With GGA-PBEsol, we obtain for LiCuIn2Te4 (I-4) (+3% biaxial strain in the (001) plane) a volume of 32 Å³/atom.

Calculations on ordered Sc0.5Al0.5N (P4/mmm) with PET-OMat-S (machine-learned potential) yield a C44 of 186.6 GPa.

With GGA-PBEsol, we obtain for a sheet of W2MoS6 (+4.8% uniaxial strain along a shortest lattice vector) an electron affinity χ of 4.3 eV.

Calculations on LiZrNbAg (Pmm2) (+2% biaxial strain in the (100) plane) with WC yield a calculated bandgap energy of 0.0 eV.

With PET-OMat-S (machine-learned potential), we obtain for Mg4Bi2Se (P4/mmm) (remark: doubtful: the cell is unstable against strain in DFT) a C11 of 63.93 GPa, a C12 of 7.68 GPa, a C13 of 9.98 GPa, a C33 of 83.69 GPa and a C44 of 17.56 GPa.

Calculations on PdPTe (Cm) (+2% uniaxial strain along [100], other dimensions held) with LDA yield a ⟨d_NN⟩ of 2.476 Å, a distance from tellurium to the closest atom in its first coordination shell of 2.640 Å and a maximum first-shell bond length around tellurium of 2.795 Å.

Calculations on CrMnNi2As2 (P-62m) with PET-OMat-S (machine-learned potential) yield a volume of 13 Å³/atom.

Calculations on ordered In0.5Sc0.5N (P-4m2) (+1% biaxial strain in the (001) plane, other dimensions held) with GGA-PBEsol yield a strain-induced change in total energy of 2.530 meV/atom and a mean biaxial stress (tension positive) of 2.952 GPa.

With GGA-PBE, we obtain for Cu2NiSe3 (P-6m2) a volume of 20 Å³/atom.

Calculations on Pb4Nb2O9 (P-3m1) (at 4 GPa) with GGA-PBE yield a m_h* (harmonic average over directions) of 1.651 mₑ.

Calculations on δ3-molybdenum mononitride (-3% uniaxial strain along [1-100], other dimensions held) with r²SCAN (remark: doubtful: the cells may differ in a second way, such as a distortion that only some of them made, so their differences needn't come from the stated change) yield a ⟨d_NN⟩ of 2.140 Å, a distance from molybdenum to the closest atom in its first coordination shell of 2.123 Å and a maximum first-shell bond length around molybdenum of 2.206 Å.

Calculations on Al4PAs3 (Amm2) with PET-OMAD-S (machine-learned potential) yield a volume of 22 Å³/atom.

Calculations on ReSSe (P3m1) with PBE+D3(BJ) yield a C33 of 70.18 GPa and a C44 of 22.16 GPa.

With MS2, we obtain for a sheet of chromium thiobromide (+1.2% uniaxial strain in its plane, at right angles to a shortest lattice vector) a calculated bandgap energy of 1.5 eV.

With GLLB-SC, we obtain for Si3GeO8 (Pmmm) (+1.5% uniaxial strain along [100]) a m_h* (harmonic average over directions) of 1.566 mₑ.

With GGA-PBEsol, we obtain for IrNi3Si8 (Cmmm) an electronic density of states near the Fermi level (within about 0.4 eV) of 0.254 states/eV per atom.

With GGA-PBE, we obtain for Si2CGe (Pmn21) (-2.25% biaxial strain in the (001) plane) an electronic density of states near the Fermi level (within about 0.2 eV) of 0.134 states/eV per atom and a mean biaxial stress (tension positive) of -4.667 GPa.

With r²SCAN, we obtain for La2FeSnO6 (Fm-3m) (at 10 GPa) an electronic density of states near the Fermi level (within about 0.2 eV) of 0.594 states/eV per atom, a spin polarization P close to the Fermi level of -91.27 % and a maximum local spin moment of 3.506 μ_B.

Calculations on rhenium ditelluride (Pa-3) with LDA (VWN) (remark: doubtful) yield an electronic density of states near the Fermi level (within about 0.4 eV) of 1.020 states/eV per atom.

Calculations on CoPd3Cu2Sn6 (P-3m1) (-2% uniaxial strain along [0001]) with GGA-PBEsol yield an avg. transverse strain ε_T of 0.680 %.

Calculations on In2GaBAs4 (I-4) (+1% biaxial strain in the (100) plane) with PET-OMat-S (machine-learned potential) yield a volume of 24 Å³/atom.

With PBE+SOC, we obtain for Ni2PI (Cm) (+1.2% biaxial strain in the (001) plane) an electronic density of states near the Fermi level (within about 0.2 eV) of 0.688 states/eV per atom.

Calculations on Sc3YB2N6 (Cm) (-3% biaxial strain in the (100) plane) with LDA yield a calculated smallest valence-to-conduction band gap at the same k-point of 2.098 eV.

Calculations on HfZr3Ti2N6 (Cm) (-1% biaxial strain in the (001) plane) with PET-OMat-S (machine-learned potential) yield a strain-induced change in total energy of 3.487 meV/atom and a mean biaxial stress (tension positive) of -4.980 GPa.

Calculations on a sheet of WTiMoS6 (-1% uniaxial strain in its plane, at right angles to a shortest lattice vector) with optB86b-vdW yield an E_vac − E_VBM of 6.3 eV.

Experimentally, Ru (P63/mmc) has a longitudinal speed of sound of 6530 m/s. Experimentally, Ru (hcp, P63/mmc) has a Poisson's ratio of 0.25 and a transverse speed of sound of 3740 m/s. Experimentally, Ru (hexagonal, P63/mmc) has a Debye temperature of 600 K. With GGA-PBE, we obtain for face-centered cubic elemental ruthenium a C44 of 250.7 GPa, a polycrystalline Poisson's ratio ν (Hill average) of 0.245, a polycrystalline P-wave velocity of 6.844 km/s, a transverse sound velocity v_t of the polycrystalline aggregate of 3.979 km/s and a θ_D from elastic constants of 547.2 K.

Calculations on hcp La (P63/mmc) with GGA-PBE (remark: without LO-TO splitting) yield a highest optical phonon frequency at Γ of 86 cm⁻¹.

With GGA-PBE, we obtain for Ba2MnHgS4 (P4/mmm) (spins alternating (100) planes) a lattice parameter along the a axis of 4.710 Å, a unit-cell parameter c of 10.79 Å, a mass per unit volume of 4.568 g/cm3 and a ⟨d_NN⟩ of 2.574 Å.

Calculations on V10Pb3Si3 (P-62m) with MS2 (remark: doubtful: it includes the strain energy of another functional's geometry) yield a formation energy per atom of 0.1 eV per atom.

With GGA-PBEsol, we obtain for HfZrMo4 (F-43m) (at 10 GPa) a volume of 17 Å³/atom.

With r²SCAN, we obtain for ordered K0.5Na0.5I (R-3m) (+3% biaxial strain in the (0001) plane) a calculated smallest valence-to-conduction band gap at the same k-point of 4.275 eV.

With revPBE, we obtain for Ti2Nb5 (C2/m) (+2% biaxial strain in the (001) plane) a calculated bandgap energy of 0.0 eV.